First-principles data

- NbCoC2 (space group P4/mmm, no. 123): RPA@PBEsol (remark: doubtful: it includes the strain energy of another functional's geometry) energy relative to the composition-weighted average of NbC and CoC in their Fm-3m forms 127.6 meV atom⁻¹